Computed values

We ran vdW-DF-C09 on Ru5Pt3 in P-6m2 (-1% biaxial strain in the (0001) plane) and found that its density of states within about 0.2 eV of the Fermi energy is 1.091 states/eV per atom.
We ran PET-OMat-S (machine-learned potential) on MgZnPI in P3m1 (-0.8% biaxial strain in the (0001) plane) (remark: without LO-TO splitting) and found that its top zone-centre optical mode is 382 cm^-1.
We ran DFT-PBE on K2TaVO6 in Fm-3m (cell parameters taken from K2TaNbO6) and found that its calculated Eg^dir is 0.546 eV.
We ran DFT-PBEsol on Fe2CuNi in R-3m and found that its ρ is 8.813 g/cc, its avg. NN distance rNN is 2.478 Å, its lattice parameter a is 2.480 Å, its cell length c is 24.82 Å and its average nearest-neighbor distance at the 12-coordinate Cu site is 2.517 Å.
We ran DFT-PBE on MgZnO2 in R-3m and found that its average volume per atom is 9.9 Å³ per atom.
We ran r2SCAN+rVV10 on TaVCN in P4/mmm and found that its density of states within about 0.2 eV of the Fermi energy is 0.533 states/eV per atom and its Fermi-surface average of vF is 5.317 10⁵ m/s.
When Rb4GeS4 in P-43m ((001) plane strained biaxially by -1.5%) is calculated with HSE06@PBE, the calculated Eg^dir is 3.439 eV.
We ran vdW-DF-cx on Mg4CdZnAs4 in Pm and found that its average electron effective mass is 0.05 m_e.
We ran DFT-PBE on rock-salt CrC (remark: without LO-TO splitting) and found that its top zone-centre optical mode is 452 cm^-1.
We ran DFT-PBE on Cu3CdGe4O8 in Pm and found that its formation energy is -0.77 eV/atom.
We ran PBE+U on Zn2FeGaO5 in P63/mmc and found that its lattice parameter a is 3.257 Å and its cell length c is 22.80 Å.
We ran SCAN on Nb2Se5 in Pbam (remark: doubtful: the gap is so narrow that the bands may be inverted) and found that its average electron effective mass is 0.32 m_e.